DFT results

O4 Ta1 Y1 in #31, (100) facet, 8.9 Å thick film / MACE-MPA-0 (machine-learned potential) / E_surf: 0.94 J m-2
In1 Pd2 in #62, (010) facet, 8.4 Å thick film / PET-MAD-S 1.6 (machine-learned potential) / E_surf: 1.36 J m-2
Co2 Ge1 N1 Sr1 in #63, (100) facet, 5.8 Å thick film / DFT-PBEsol / E_surf: 1.62 J m-2
Sc2 Se1 Si1 in #166, (10-10) facet, 10.9 Å thick film / DFT-PBEsol / E_surf: 1.71 J m-2
MgCoAs in Pnma, (110) surface, 5.0 Å film / DFT-PBEsol / E_surf: 1.41 J m-2
Ca3 N2 in #164, (11-20) facet, 7.7 Å thick film / r²SCAN+rVV10 / E_surf: 1.23 J m-2
Ca1 Co2 P2 in #139, (100) facet, 7.6 Å thick film / PET-OMat-S (machine-learned potential) / E_surf: 1.13 J m-2
Ga1 Ni1 V1 in #194, (11-20) facet, 6.2 Å thick film / DFT-PBEsol / E_surf: 2.03 J m-2
Ag6 Ba2 La1 in #191, (10-10) facet, 21.6 Å thick film / HSE12s (remark: doubtful: it includes the strain energy of another functional's geometry) / E_surf: 0.59 J m-2
C3 Fe1 La3 in #63, (001) facet, 10.9 Å thick film / PET-OMat-S (machine-learned potential) / E_surf: 0.64 J m-2
Al1 As4 In3 in #156, (11-20) facet, 4.2 Å thick film / DFT-PBEsol / E_surf: 0.46 J m-2
Ir2 Ti3 W1 in #123, (110) facet, 8.8 Å thick film / DFT-HSE06 (remark: doubtful: it includes the strain energy of another functional's geometry) / E_surf: 2.47 J m-2
Al3 Cu1 Ni1 in #160, (11-20) facet, 5.5 Å thick film / HISS (remark: doubtful: it includes the strain energy of another functional's geometry) / E_surf: 1.46 J m-2
Ir1 O4 Rb4 in #87, (100) facet, 16.3 Å thick film / DFT-r2SCAN (remark: not the ground state) / E_surf: 0.51 J m-2
Nb5 Pt1 Ru6 in #71, (001) facet, 12.7 Å thick film / DFT-HSE06 (remark: doubtful: it includes the strain energy of another functional's geometry) / E_surf: 2.82 J m-2
CmCl3 in #176, (10-10) facet, 19.1 Å thick film / BEEF-vdW (remark: doubtful: it includes the strain energy of another functional's geometry) / E_surf: 0.14 J m-2
MgZn2Se2Te in Imm2, (100) surface, 8.3 Å film / HISS (remark: doubtful: it includes the strain energy of another functional's geometry) / E_surf: 0.34 J m-2
Be2 O7 Si1 Y2 in #113, (100) facet, 7.3 Å thick film / DFT-HSE06 / E_surf: 1.29 J m-2
C1 Cr3 N1 in #63, (110) facet, 10.5 Å thick film / DFT-r2SCAN / E_surf: 2.70 J m-2
Ga12 Mg1 in #204, (001) facet, 3.9 Å thick film / PET-OMat-S (machine-learned potential) / E_surf: 0.53 J m-2
Au3 Sn3 Sr1 in #59, (001) facet, 9.5 Å thick film / DFT-r2SCAN / E_surf: 0.46 J m-2
In5 La1 Rh6 in #65, (010) facet, 6.8 Å thick film / DFT-HSE06 (remark: doubtful: it includes the strain energy of another functional's geometry) / E_surf: 1.39 J m-2
Co1 Cu5 Ti6 in #35, (010) facet, 12.9 Å thick film / r²SCAN+rVV10 / E_surf: 2.05 J m-2
Cu2 Ni1 Rh1 in #166, (11-20) facet, 3.9 Å thick film / DFT-r2SCAN / E_surf: 2.10 J m-2
Cu1 Zr8 in #139, (001) facet, 6.3 Å thick film / vdW-DF3-opt2 (remark: doubtful: it includes the strain energy of another functional's geometry) / E_surf: 1.65 J m-2
Ba1 O5 Sr4 in #12, (010) facet, 3.7 Å thick film / DFT (LDA) (remark: doubtful: it includes the strain energy of another functional's geometry) / E_surf: 1.09 J m-2
Ga2PSb in C2/m, (010) surface, 5.5 Å film / PET-OMat-S (machine-learned potential) (remark: doubtful) / E_surf: 0.46 J m-2
Cr1 N5 Ti4 in #139, (001) facet, 10.4 Å thick film / DFT-PBEsol (remark: not the ground state) / E_surf: 1.61 J m-2
Au2SnSb in R3m, (11-20) surface, 8.3 Å film / DFT-r2SCAN / E_surf: 0.43 J m-2
Ni2 W1 in #191, (10-10) facet, 3.5 Å thick film / DFT-HSE06 (remark: doubtful: it includes the strain energy of another functional's geometry) / E_surf: 2.40 J m-2
Sr2IrCuO6 in I4/m, (100) surface, 10.6 Å film / SevenNet-0 (machine-learned potential) (remark: not the ground state) / E_surf: 0.68 J m-2
Mg1 Sc2 Zn1 in #123, (110) facet, 9.4 Å thick film / HISS (remark: doubtful: it includes the strain energy of another functional's geometry) / E_surf: 1.32 J m-2